{"compound": "PtSnSe(001) slab", "space_group": "No. 198", "system": "9.5 Å thick film", "method": "DFT-PBE", "mean distance to the nearest neighbour [Å]": 2.523, "distance between the film's outermost nuclei [Å]": 7.936, "shortest distance between two atoms [Å]": 2.435}
{"compound": "ScGe2SbS5", "space_group": "No. 156", "method": "rVV10", "hole mass (harmonic mean over directions) [m_e]": 1.335}
{"compound": "SnGeSiN4", "space_group": "No. 6", "system": "neutral germanium on the silicon site (GeSi) (site 1 of 2), simulation box of 28 atoms", "method": "DFT-PBEsol", "mean outward shift of the defect site's first shell of neighbours [Å]": 0.081, "largest shift of a host atom [Å]": 0.091}
{"compound": "Hf2Zr4TiNbO16", "space_group": "Imm2", "method": "WC", "net magnetic moment [μB per atom]": 0.04}